cubic Li3La in #225
functional: vdW-DF-cx
enthalpy of formation: 0.23 eV/atom

rhombohedral CoAl (cobalt aluminide) in #166, under biaxial strain of +1% in the (0001) plane
functional: LAK
magnetic moment: 0.75 μ_B/atom

HfVSe4, two-dimensional structure, +1% in-plane biaxial strain
functional: HSE06
maximum local spin moment: 1.580 μ_B

tetragonal BaSrHf2O6 in #123, uniaxially strained by +1.2% along [110]
functional: PBEsol
average electron effective mass: 0.47 m0